r²SCAN+rVV10 gives Na2AgNbSe4 in C2 a density ρ of 4.92 g/cm^3, a decomposition energy (negative if stable) of 21 meV atom⁻¹ and a cohesion energy of 3.78 eV atom⁻¹. r²SCAN+rVV10 predicts that LiZrRuRh in F-43m has a V/N of 14.8 Å³ per atom. r2SCAN predicts that Hf6Be23 in Fm-3m has an E_form of -0.20 eV atom⁻¹. DD-r²SCANH with spin-orbit coupling predicts that Sc2WO6 in P212121 has a DD-r²SCANH E_g(min. direct) − E_g(fundamental) of 0.05 eV.